DFT results

1. the gas-phase dissociation ReOBr → ReO + Br: B2GP-PLYP-D3(BJ)//ωB97X-D3(BJ) (remark: not checked against measurements; a ground state's spin is unsure; lacks the spin-orbit correction) ΔE<sub>diss</sub>(0 K) 4.22 eV
2. gas-phase dissociation TaCl5(SMe2) → TaCl5 + Me2S: B2GP-PLYP-D3(BJ)//ωB97X-D3(BJ) (remark: not checked against measurements) ΔE<sub>diss</sub>(0 K) 1.09 eV